Calculations on the (10-10) surface of PtAl4Si (R-3m) (3.7 Å film) with r2SCAN yield a near-Fermi-level density of states (DOS, window half-width ≈ 0.2 eV) of 0.361 states/eV per atom.

With PBEsol, we obtain for the (010) face of C1 Si5 Sn2 (Cm) (7.7 Å thick layer) a near-Fermi-level density of states (DOS, window half-width ≈ 0.2 eV) of 0.231 states/eV per atom.

With r2SCAN, we obtain for the (010) surface of Sr3In2Sn2 (Immm) (9.8 Å film) a near-Fermi-level density of states (DOS, window half-width ≈ 0.2 eV) of 0.505 states/eV per atom.

With r2SCAN+D3(BJ)+SOC, we obtain for Al5 Ir1 Rh4 (P4/mmm) a near-Fermi-level density of states (DOS, window half-width ≈ 0.2 eV) of 0.223 states/eV per atom.

Calculations on the (010) face of Ag1 In5 (Cmmm) (13.1 Å thick layer) with HSE06 (remark: doubtful) yield a near-Fermi-level density of states (DOS, window half-width ≈ 0.2 eV) of 0.366 states/eV per atom.

With vdW-DF3-opt2, we obtain for a (010) slab of Au4 Mg1 Ti1 (approximately 9 Å in thickness, {001}-oriented in the parent tetragonal frame, mercury in place of the outermost gold) a near-Fermi-level density of states (DOS, window half-width ≈ 0.2 eV) of 0.808 states/eV per atom.

Calculations on Al3 Ni7 (C2/m) with PBEsol yield a near-Fermi-level density of states (DOS, window half-width ≈ 0.2 eV) of 0.736 states/eV per atom, a Voigt–Reuss–Hill shear modulus of 82.45 GPa, an aggregate Young's modulus Y (VRH) of 216.9 GPa, a Poisson's ratio (Hill) of 0.316, a longitudinal sound velocity vl (polycrystalline) of 6.440 km/s and a vt (polycrystal) of 3.343 km/s.

With rMS-RPBEl, we obtain for In4 Pd1 (P4/nbm) a near-Fermi-level density of states (DOS, window half-width ≈ 0.2 eV) of 0.381 states/eV per atom.

With HSE06, we obtain for the (101) surface of VMo (P4/nmm) (10.9 Å film) a near-Fermi-level density of states (DOS, window half-width ≈ 0.2 eV) of 0.595 states/eV per atom.

With vdW-DF, we obtain for the (001) surface of Mg4YPt2 (P42/mnm) (4.4 Å film) (remark: doubtful) a near-Fermi-level density of states (DOS, window half-width ≈ 0.2 eV) of 0.704 states/eV per atom.

Calculations on the (101) face of Pt1 Te1 (P4_2/mmc) (3.4 Å thick layer) with HSE06 (remark: doubtful) yield a near-Fermi-level density of states (DOS, window half-width ≈ 0.2 eV) of 0.369 states/eV per atom.

Calculations on the (010) face of Al1 Si2 Zr2 (C2/c) (10.4 Å thick layer) with optB88-vdW yield a near-Fermi-level density of states (DOS, window half-width ≈ 0.2 eV) of 0.469 states/eV per atom.

Calculations on the (001) surface of RhAg2F8 (C2/m) (8.7 Å film) with PBEsol yield a near-Fermi-level density of states (DOS, window half-width ≈ 0.2 eV) of 0.742 states/eV per atom, a spin polarization near EF of -46.82 % and a maximum spin magnetic moment on a single atom of 0.741 μB.

Calculations on the (100) face of La1 Ni1 O4 Sr1 (I4mm) (5.7 Å thick layer) with PBEsol yield a near-Fermi-level density of states (DOS, window half-width ≈ 0.2 eV) of 0.336 states/eV per atom, a spin polarization near EF of -40.99 % and a maximum spin magnetic moment on a single atom of 0.870 μB.

Calculations on the (001) face of Au2 Pd3 Sn2 (C2/m) (19.6 Å thick layer) with r2SCAN+SOC yield a near-Fermi-level density of states (DOS, window half-width ≈ 0.2 eV) of 0.374 states/eV per atom.

Calculations on Rh4 Sc3 Zn1 (R-3m) with r2SCAN+SOC yield a near-Fermi-level density of states (DOS, window half-width ≈ 0.2 eV) of 0.289 states/eV per atom.